compound  symmetry  system  method  result
NiB₂O₄ (nickel metaborate)  I4̄2d  -  r2SCAN+U  V/N 9.0 Å3/atom
Sc₂ZrNi₄Si₄  Immm  -  r2SCAN  orbital-resolved DOS at EF for Sc 3d (eV⁻¹ per Sc atom) 0.51; orbital-resolved DOS at EF for Zr 4d (eV⁻¹ per Zr atom) 0.94; orbital-resolved DOS at EF for Ni 3d (eV⁻¹ per Ni atom) 0.57; orbital-resolved DOS at EF for Si 3p (eV⁻¹ per Si atom) 0.27
FrEuF3  Pm-3m  151Eu Mössbauer spectrum  r2SCAN  Eu Mössbauer shift δ (w.r.t. EuF₃) -14.0 mm/s; Eu quadrupole coupling constant 0.00 mm/s
ScCo₂Sn₂  Pmmn  -  r2SCAN  orbital-resolved DOS at EF for Sc 3d (eV⁻¹ per Sc atom) 0.39; orbital-resolved DOS at EF for Co 3d (eV⁻¹ per Co atom) 0.76; orbital-resolved DOS at EF for Sn 5s (eV⁻¹ per Sn atom) 0.024; orbital-resolved DOS at EF for Sn 5p (eV⁻¹ per Sn atom) 0.27
Sc₂CoNiAl₄  Amm2  -  r2SCAN  average partial charge on scandium by Bader partitioning 1.53 e; average partial charge on cobalt by Bader partitioning -3.54 e; average partial charge on nickel by Bader partitioning -3.26 e; average partial charge on aluminum by Bader partitioning 0.94 e
Ta₂MnCo  Fm3̄m  -  r2SCAN  interband part of Im ε(ω) at a photon energy of 0.5 eV 30; interband part of Im ε(ω) at a photon energy of 0.75 eV 46; interband part of Im ε(ω) at a photon energy of 1 eV 27; interband part of Im ε(ω) at a photon energy of 1.25 eV 22; interband part of Im ε(ω) at a photon energy of 1.5 eV 20; interband part of Im ε(ω) at a photon energy of 2 eV 21
Pb₅Bi₁₇O₂₃(PO₄)₅  Cm  -  r2SCAN  average partial charge on lead by Bader partitioning 1.43 e; average partial charge on bismuth by Bader partitioning 1.93 e; average partial charge on phosphorus by Bader partitioning 3.85 e; average partial charge on oxygen by Bader partitioning -1.38 e
CaMg₅S₆  C2/m  -  r2SCAN  pressure coefficient of the band gap dE_g/dP 28.8 meV/GPa; calculated change in band gap per unit volumetric strain -2.17 eV; calculated derivative of the smallest direct gap with respect to ln V -2.87 eV; incompressibility K 75.4 GPa
CsSmMnBr6  P312  -  r2SCAN+U+rVV10  VB effective density of states at 300 K 3.8e+20 per cm³; separation of the two highest valence bands in the VBM spin channel 0.00 eV; absolute VBM↑–VBM↓ separation 0.62 eV
Y8CSe3S3  R-3m  -  r2SCAN  S NQR frequency ν_NQR (highest line) 0.431 MHz
RbGdCu₂P₂  P3̄m1  -  r2SCAN  minimum Cu–P interatomic distance 2.32 Å; minimum Gd–P interatomic distance 2.95 Å; minimum Rb–Cu interatomic distance 3.51 Å
YAg2Zn9  R-3m  -  r2SCAN  average partial charge on yttrium by Bader partitioning 1.63 e; average partial charge on silver by Bader partitioning -0.18 e; average partial charge on zinc by Bader partitioning -0.14 e